Calculated properties

Ca3Ru (No. 166) was studied in r²SCAN, where its ΔE_f equals 0.14 eV/atom.
Within r2SCAN+U, Cu3FeGaRh3O9 (No. 156) is found to have a crystal density of 6.56 g/cm3 and an energy above the convex hull of competing phases of 42 meV per atom.
YAgO2 (No. 194) was studied in HSE, where its calculated minimum direct band gap equals 4.35 eV.
Fe3V2O8 (No. 36) was studied in HSE, where its mean atomic volume equals 10.6 Å^3/atom.
Within r²SCAN, the (20-1) surface of K8Ag2MoS8 (No. 9) (remark: perhaps lowered by a distortion) is found to have a surface formation energy of 0.22 J/m2.
Within AFQMC on cohesion (against r2SCAN), AlSi3C3N (No. 156) is found to have a change in cohesive energy on going from DFT to auxiliary-field QMC of 0.04 eV/atom.
The (103) surface of Ti4Co2Pd3Sn4 (P42/nmc) was studied in r²SCAN, where its surface formation energy equals 1.62 J/m2.
The (011) surface of Tl2Re3Cl18 (No. 1) was studied in r2SCAN+rVV10 (remark: may be polar), where its surface formation energy equals 0.15 J/m2.
Within r2SCAN+rVV10, IrV2O7 (No. 11) is found to have a crystal density of 6.04 g/cm3, an energy above the convex hull of competing phases of 184 meV per atom, an E_coh of 5.61 eV/atom and a density of states at the Fermi energy of 0.22 per eV per atom.
The (110) surface of KTcO(AsO4) (Pna21) was studied in r²SCAN, where its surface formation energy equals 0.63 J/m2.
Within r2SCAN+rVV10, Mn2GeSe5 (No. 2) is found to have a largest atom-resolved magnetic moment of 3.95 Bohr magnetons, a saturation magnetic polarisation J_s of 0.52 T, an abs((N_↑ − N_↓)/(N_↑ + N_↓)) at E_F of 88 % and an energy gain of the FM state over the most stable alternative spin configuration of 20 meV per magnetic atom.
Within G₀W₀@HSE06 with spin-orbit coupling, indium antimonide (No. 166) (start: HSE06) is found to have an energy margin of the class assignment at the G0W0 level of 0.12 eV, a signed inversion gap at the G0W0 level (negative when bands are inverted) of 0.12 eV and a lasting inversion energy from one-shot GW of 0.12 eV.
Pr2B4O8ICl (No. 1) was studied in r2SCAN+rVV10, where its mean atomic volume equals 14.2 Å^3/atom.
Within r²SCAN, WCo3B2 (R-3m) is found to have a ΔE_f of -0.17 eV/atom.
Within r2SCAN+rVV10, Mg2HgO3 (No. 166) is found to have a ΔE_f of -2.15 eV/atom.
SnNb2Se4 (No. 164) was studied in r2SCAN+rVV10 (remark: the magnetic order is undecided), where its largest atom-resolved magnetic moment equals 0.06 Bohr magnetons, its saturation magnetic polarisation J_s equals 0.02 T, its abs((N_↑ − N_↓)/(N_↑ + N_↓)) at E_F equals 22 % and its energy gain of the FM state over the most stable alternative spin configuration equals 1 meV per magnetic atom.